Simulation summary

| Crystal | Space group | System | Method | Remark | Result |
|---|---|---|---|---|---|
| Cu2Ga2ScY | P-3m1, trigonal | under an applied pressure of 6 GPa | r2SCAN | - | average volume per atom 16.8 Å³/atom |
| Ga3N5Ti2 | Imm2, orthorhombic | - | r2SCAN | - | electronic density of states near the Fermi level (within about 0.2 eV) 0.280 states/eV per atom; G_VRH 85.40 GPa; Young's modulus (Voigt–Reuss–Hill average) 223.6 GPa; ν (Hill average) 0.309; polycrystalline P-wave velocity 7.629 km s⁻¹; polycrystalline shear wave velocity 4.008 km s⁻¹ |
| AlB2 (aluminum diboride) | P6/mmm, hexagonal | uniaxial [11-20] strain of -1.2% | MACE-MPA-0 (machine-learned potential) | - | average volume per atom 8.4 Å³/atom |
| Cs2O6TeTi | Fm-3m, cubic | - | mBJ | - | computed electronic band gap 1.10 eV |
| AlCHfNb | P63mc, hexagonal | - | PBEsol | - | elastic tensor component C33 274.4 GPa; elastic tensor component C44 129.2 GPa; ν (Hill average) 0.217; polycrystalline P-wave velocity 6.151 km s⁻¹; polycrystalline shear wave velocity 3.699 km s⁻¹; θ_D from the mean sound velocity 491.9 K |
| ZnLa2N2 | I4/mmm | - | r2SCAN | - | electronic density of states near the Fermi level (within about 0.4 eV) 0.333 states/eV per atom; Γ-point frequency of the computational cell's topmost phonon branch 484.4 cm^-1 |
| Ta5Ni2 | I4/mmm | - | r2SCAN | - | average volume per atom 15.9 Å³/atom |
| LiO8 | Cm, monoclinic | +1.5% shear deformation between [010] and [100] | PBEsol | without LO-TO splitting | top zone-centre optical mode 1509 cm^-1 |
| Br2I4InRb2Sc | P-1, triclinic | - | r2SCAN | - | Γ-point frequency of the computational cell's topmost phonon branch 238.4 cm^-1; Rb2ScInI6–Rb2ScInBr6 mixing energy (R-3 endmembers as reference) -8.207 meV per atom |
| La2O2Zn | I4/mmm, tetragonal | - | HSE06 | - | frequency of the lowest Γ-point optical mode (negative values denote imaginary frequencies) 66.79 cm^-1 |
| BaBrClH4O2 | Cm, monoclinic | - | HSE06 | - | computed smallest direct gap 6.137 eV |
| Hf3N4V | Pmmm, orthorhombic | at the lattice parameters of Hf3TiN4 | PBEsol | - | electronic density of states near the Fermi level (within about 0.2 eV) 0.422 states/eV per atom; spin polarisation in the vicinity of the Fermi level 16.20 %; largest atomic spin magnetic moment 1.094 Bohr magnetons |